Zn at the Σ11 [1-10] symmetric tilt grain boundary with (113) boundary plane in fcc Ir (1.17 solutes per nm² of boundary) was studied in r²SCAN (remark: this method missed its lab check), where its segregation energy from its most stable site in bulk Ir (negative if bound) (most stable site) equals -0.25 eV.